Simulation summary

We ran PBE0 on K2RbBi [Fm-3m] (remark: doubtful: it includes the strain energy of another functional's geometry) and found that its ΔE_mix vs. Fm3̄m Rb₃Bi and Fm3̄m K₃Bi is -20.37 meV atom⁻¹.